YGa6 (Pm-3m) | TPSS | E_f 0.45 eV/atom